First-principles data

| Compound | Symmetry | Case | Theory | Result |
|---|---|---|---|---|
| monoclinic iridium ditelluride | C2/m | biaxially strained by +2% in the (001) plane | r²SCAN | longest distance from Te to its first shell of neighbours 2.971 Å; strain normal to the (001) plane -2.170 % |
| monoclinic ordered WS1.75Te0.25 | Cm | ε_[100] = -1.6%, uniaxial | PBE+D3(BJ) | longest distance from Te to its first shell of neighbours 2.708 Å; mean transverse strain 0.338 % |